- Hf$_2$InZn (P4/mmm), (110) face, 10.7 Å slab: HSE06 (remark: doubtful: it includes the strain energy of another functional's geometry) E$_{surf}$ 1.55 J/m^2
- PdIn2 (Fddd), (010) surface, 9.8 Å film: r²SCAN E$_{surf}$ 0.78 J/m^2
- CuPbY (P6$_3$mc), (10$\bar{1}$0) face, 15.8 Å slab: LDA (remark: doubtful: it includes the strain energy of another functional's geometry) E$_{surf}$ 1.59 J/m^2
- HfZr2 (P6/mmm), (10-10) surface, 8.6 Å film: HSE12s+SOC (remark: doubtful: it includes the strain energy of another functional's geometry) E$_{surf}$ 2.19 J/m^2
- AuPd$_4$ (Immm), (001) face, 20.8 Å slab: HSE06 (remark: doubtful: it includes the strain energy of another functional's geometry) E$_{surf}$ 1.61 J/m^2
- LiYCu2P2 (P-3m1), (10-10) surface, 3.4 Å film: optB88-vdW (remark: doubtful: it includes the strain energy of another functional's geometry) E$_{surf}$ 1.72 J/m^2
- CaNiSb$_2$ (P4/nmm), (100) face, 10.8 Å slab: SevenNet-0 (machine-learned potential) E$_{surf}$ 0.44 J/m^2
- Co$_2$Ge$_3$O$_8$ (C2/m), (110) face, 14.7 Å slab: r²SCAN E$_{surf}$ 1.23 J/m^2
- Pd$_3$Pt$_2$Y (R$\bar{3}$m), (0001) face, 7.0 Å slab: vdW-DF3-opt1 (remark: doubtful: it includes the strain energy of another functional's geometry) E$_{surf}$ 1.73 J/m^2
- ScAgSe2 (P-3m1), (10-10) surface, 16.7 Å film: LDA (remark: doubtful: it includes the strain energy of another functional's geometry) E$_{surf}$ 0.73 J/m^2
- Au$_6$SiSr (R$\bar{3}$m), (11$\bar{2}$0) face, 10.1 Å slab: PET-MAD-S 1.6 (machine-learned potential) E$_{surf}$ 0.88 J/m^2
- Pd7Cu4In (P-1), (001) surface, 6.6 Å film: WC (remark: doubtful: it includes the strain energy of another functional's geometry) E$_{surf}$ 1.82 J/m^2
- AlMo$_2$O$_8$Tl (P$\bar{3}$m1), (10$\bar{1}$0) face, 4.8 Å slab: LDA (remark: doubtful: it includes the strain energy of another functional's geometry) E$_{surf}$ 1.97 J/m^2
- GaPdZr$_2$ (P4/mmm), (110) face, 6.4 Å slab: r²SCAN+SOC E$_{surf}$ 1.58 J/m^2
- AlFe$_5$Ti$_4$ (P4/mmm), (110) face, 8.2 Å slab: EAM (force field) E$_{surf}$ 1.68 J/m^2
- CoGeNiZn (F$\bar{4}$3m), (110) face, 8.1 Å slab: r²SCAN E$_{surf}$ 1.31 J/m^2
- Ge$_2$InPd$_7$ (I4/mmm), (100) face, 6.0 Å slab: rev-vdW-DF2 (remark: doubtful: it includes the strain energy of another functional's geometry) E$_{surf}$ 1.41 J/m^2
- wolframite-type MgMoO$_4$ (P2/c), (110) face, 7.2 Å slab: SevenNet-l3i5 (machine-learned potential) E$_{surf}$ 0.59 J/m^2
- NNb$_3$Si (Cmcm), (110) face, 6.3 Å slab: optB88-vdW (remark: doubtful: it includes the strain energy of another functional's geometry) E$_{surf}$ 2.49 J/m^2
- Y4N3 (R-3m), (11-20) surface, 5.2 Å film: r²SCAN E$_{surf}$ 1.90 J/m^2
- As$_5$HfLa$_4$ (I4), (100) face, 9.4 Å slab: MS1 (remark: doubtful: it includes the strain energy of another functional's geometry) E$_{surf}$ 0.85 J/m^2
- NbNi$_3$ (R$\bar{3}$m), (0001) face, 12.8 Å slab: HSE06 (remark: doubtful: it includes the strain energy of another functional's geometry) E$_{surf}$ 2.29 J/m^2
- NiAs-type NiPo, (10$\bar{1}$0) face, 7.2 Å slab: HSE12s (remark: doubtful: it includes the strain energy of another functional's geometry) E$_{surf}$ 0.33 J/m^2
- MgPbSSe (P$\bar{6}$m2), (11$\bar{2}$0) face, 4.0 Å slab: r²SCAN E$_{surf}$ 0.19 J/m^2
- ordered Cd$_{0.8}$Zn$_{0.2}$S$_{0.8}$Te$_{0.2}$ (R3m), (11$\bar{2}$0) face, 8.3 Å slab: Stillinger-Weber (force field) E$_{surf}$ 0.79 J/m^2
- Pd$_2$SnTi (I4/mmm), (100) face, 8.5 Å slab: rev-vdW-DF2 (remark: doubtful: it includes the strain energy of another functional's geometry) E$_{surf}$ 1.58 J/m^2
- CdC$_4$N$_2$H$_4$Cl$_2$ (C2/m), (100) face, 5.8 Å slab: PBEsol E$_{surf}$ 0.06 J/m^2
- CY$_2$ (P$\bar{3}$m1), (11$\bar{2}$0) face, 3.5 Å slab: MACE-MPA-0 (machine-learned potential) E$_{surf}$ 0.78 J/m^2
- ordered Cs$_{0.5}$Rb$_{0.5}$SbS$_2$ (C2), (100) face, 11.8 Å slab: vdW-DF-C09 (remark: doubtful: it includes the strain energy of another functional's geometry) E$_{surf}$ 0.34 J/m^2
- Nb$_4$Si$_3$Ta (I4/mcm), (101) face, 9.0 Å slab: BEEF-vdW (remark: doubtful: it includes the strain energy of another functional's geometry) E$_{surf}$ 2.34 J/m^2
- AuRuTa (I4mm), (100) face, 13.2 Å slab: r²SCAN E$_{surf}$ 2.65 J/m^2
- AgBi3O4Br2 (Amm2), (110) surface, 7.8 Å film: r²SCAN (remark: doubtful: it includes the strain energy of another functional's geometry) E$_{surf}$ 0.59 J/m^2